DFT results

Compound  Space group  Functional  N(E) within ~0.2 eV of E_F [states/eV per atom]  Spin polarization around the Fermi energy [%]  Largest on-site spin moment [Bohr magnetons]
CoPt2Ni3  Cm, #8  r2SCAN+rVV10  0.789  -63.22  2.088